Calculated properties

crystal  case  functional  remark  result
OH-terminated α-cristobalite SiO₂(101) (4.9 single silanols/nm²)  etch step (*NH)(*O)2SiF + H2O(g) → (*O)2SiF(OH)···*NH2 (H2O adding across the Si-N back bond; NH in place of one of the site's O neighbours), 1.63 nm^2 surface supercell  ωB97M-V//r2SCAN+rVV10 with a CCSD(T) cluster correction  not checked against measurements  E_ads before reaction (negative = bound) -0.62 eV; reaction energy from the separated reactants to the product -0.09 eV
amorphous Al₂O₃ with 7.2×10¹⁴ F atoms/cm²  ligand transfer F* + HCOOH → HCOO* + HF, which hands HCOO to a top Al atom (originally bonded to 2 O and 2 F), 1.11 nm^2 surface supercell  RPBE//r2SCAN+rVV10  not checked against measurements; one patch of a glass that a learned potential made; the surface is metastable, as it has a lower form  E_ads before reaction (negative = bound) -0.33 eV; energy of the separated products relative to the separated reactants, in the most stable surface configuration found -0.09 eV
H-covered Si(111)  reaction GeCl4(g) + H* → GeCl3* + HCl(g) (exchange with a surface group; the two bonds swap partners) at a surface Si atom, 1.15 nm² cell  HSE06-D3(BJ)//r2SCAN+rVV10 with a CCSD(T) cluster correction  not checked against measurements  E_ads before reaction (negative = bound) -0.39 eV; energy of the separated products relative to the separated reactants -0.32 eV; reaction energy from separated reactants to adsorbed products, before desorption -0.55 eV; energy cost of desorbing the gaseous product from the surface 0.23 eV
La₂O₃ (0001) (hexagonal, hydroxylated, 10.0 OH/nm²)  reaction O-La(C5H5)2* + H2O → O-La(C5H5)(OH)* + CpH (co-reactant's ligand exchange; following O-H* + LaCp3 → O-La(C5H5)2* + CpH; the grafted La is bonded to one O and two OH of the surface), periodic surface cell, 1.20 nm²  rev-vdW-DF2//r2SCAN+rVV10  not checked against measurements; the reference surface relaxed to a lower form; the surface rearranged as it relaxed  E_ads before reaction (negative = bound) -0.91 eV; energy of the separated products relative to the separated reactants 0.08 eV; reaction energy from separated reactants to adsorbed products, before desorption -0.42 eV; energy cost of desorbing the gaseous product from the surface 0.50 eV
otherwise clean GaP(001) 2×4 surface with mixed dimers  reaction AsH2C(CH3)3(g) + CH3* → AsHC(CH3)3* + CH4(g) (exchange with a surface group; the molecule's H atom bonds to the surface group's C atom, and the rest of the molecule stays on the surface) at a surface Ga atom, an adjacent phosphorus terminated by hydrogen, lateral cell area 2.36 nm²  HSE06-D3(BJ)//r2SCAN+rVV10  not checked against measurements  adsorption energy E_ads of the reactant (negative = exothermic) -1.20 eV; reaction energy with reactants and products at infinite separation -1.37 eV; reaction energy from isolated reactants to adsorbed products (before desorption) -1.53 eV; ΔE for desorption of the volatile product 0.16 eV
bare tetragonal W2N(001), of the β-Mo2N type  etch step *NH + HF(g) → F (on 1 W) + *NH-H (HF splitting its H-F bond; once the site has reacted with 1 HF), 1.46 nm^2 surface supercell  r2SCAN+rVV10  not checked against measurements; the surface is metastable, as it has a lower form  E_ads before reaction (negative = bound) -1.04 eV; reaction energy from the separated reactants to the product -2.37 eV
clean a-InGaZnO₄  etch step CHF3(g) → CHF2 (on 1 O) + F (on 1 Ga), with the surface's O-Ga parted (CHF3 breaking its C-F bond), 1.16 nm^2 surface supercell  r2SCAN+rVV10  not checked against measurements; one patch of a glass that a learned potential made  E_ads before reaction (negative = bound) -0.75 eV; reaction energy from the separated reactants to the product -1.98 eV
hydroxylated monoclinic HfO₂(1̄11), with 2.3 terminal OH and 2.3 bridging OH per nm²  reaction O-H* + AlMeCl2 → O-AlCl2* + CH4 (first ligand exchange), slab area 1.31 nm² per cell  rev-vdW-DF2//r2SCAN+rVV10  not checked against measurements  adsorption energy E_ads of the reactant (negative = exothermic) -2.69 eV; reaction energy with reactants and products at infinite separation -3.25 eV; ΔE_rxn (separated reactants → separated products, best site found) -3.43 eV; reaction energy from isolated reactants to adsorbed products (before desorption) -3.35 eV; ΔE for desorption of the volatile product 0.09 eV
hydroxylated anatase TiO₂(001) surface with a terminal OH density of 4.7 nm⁻²  reaction OH* + H2O2 → OOH* + H2O (surface group's replacement), periodic surface cell, 1.28 nm²  ωB97M-V//r2SCAN+rVV10  not checked against measurements  E_ads before reaction (negative = bound) -0.73 eV; energy of the separated products relative to the separated reactants 0.03 eV; reaction energy ΔE, separated reactants → separated products, at the most favorable site found -0.24 eV; reaction energy from separated reactants to adsorbed products, before desorption -0.60 eV; energy cost of desorbing the gaseous product from the surface 0.63 eV
β-Si₃N₄(0001) terminated with 6.0 NH₂ and 6.0 NH groups per nm²  reaction N-H* + GeH4 → N-GeH3* + H2 (first ligand exchange), slab area 1.50 nm² per cell  HSE06-D3(BJ)//r2SCAN+rVV10 with a ωB97M-V cluster correction  not checked against measurements  adsorption energy E_ads of the reactant (negative = exothermic) -0.28 eV; reaction energy with reactants and products at infinite separation -0.06 eV; reaction energy from isolated reactants to adsorbed products (before desorption) -0.13 eV; ΔE for desorption of the volatile product 0.07 eV
(2×1)-reconstructed Ge(100) surface with each dimer atom capped by a single H  etch step (*Ge)2(*GeH)GeH + Br(g) → (*Ge)2(*GeH)Ge• + HBr(g) (Br• taking H), supercell cross-section 1.28 nm²  RPBE//r2SCAN+rVV10  not checked against measurements; a state is metallic, and so sensitive to the k-mesh; the gas has taken charge in one state, which semilocal DFT tends to put too low; without the halogen atom's spin-orbit coupling  adsorption energy E_ads before reaction (negative = exothermic) -1.04 eV
hydroxylated rutile-SnO₂(110) carrying 4.7 terminal OH nm⁻² and 4.7 bridging OH nm⁻²  reaction OH* + H2S → SH* + H2O (surface group's replacement), periodic surface cell, 1.29 nm²  HSE06-D3(BJ)//r2SCAN+rVV10  not checked against measurements; sensitive to the slab's thickness  E_ads before reaction (negative = bound) -0.42 eV; energy of the separated products relative to the separated reactants -0.33 eV; reaction energy from separated reactants to adsorbed products, before desorption -0.63 eV; energy cost of desorbing the gaseous product from the surface 0.30 eV